[PBEsol] Ni9Pt2Mn (P2/m), point defect Va_Ni× (site 1 of 4), 24-atom cell, μi = μi(pure element): defect formation enthalpy ΔHf = 1.59 eV
[PBE] NiLa2Si3 (P-6m2), point defect Va_Ni×, 24-atom cell, μi = μi(pure element) (remark: doubtful: it includes the strain energy of another functional's geometry): defect formation enthalpy ΔHf = 1.11 eV
[r²SCAN] W3Ti3Sb2 (R32), point defect Va_Sb×, 32-atom cell, μi = μi(pure element) (remark: doubtful: it includes the strain energy of another functional's geometry): defect formation enthalpy ΔHf = 4.45 eV
[PBEsol] ordered Hf0.75Zr0.25O2 (Amm2), point defect Va_Hf× (site 1 of 2), 24-atom cell, μi = μi(pure element): defect formation enthalpy ΔHf = 17.21 eV
[vdW-DF] MgZnO2 (P3m1), neutral O vacancy (site 6 of 6), 36-atom cell, from the pure elements (remark: doubtful: it includes the strain energy of another functional's geometry): defect formation enthalpy ΔHf = 4.89 eV
[r2SCAN+rVV10] HfGe2Si3N8 (C2), point defect Va_Si× (site 1 of 2), 28-atom cell, μi = μi(pure element) (remark: doubtful: it includes the strain energy of another functional's geometry): defect formation enthalpy ΔHf = 6.88 eV
[MACE-MPA-0 (machine-learned potential)] NbTa2N3 (P-6), point defect Va_Nb×, 36-atom cell, μi = μi(pure element): defect formation enthalpy ΔHf = 2.47 eV
[PBE] B3N2P (Cm), point defect P_N× (site 4 of 4), 36-atom cell, μi = μi(pure element) (remark: doubtful: it includes the strain energy of another functional's geometry): defect formation enthalpy ΔHf = 3.13 eV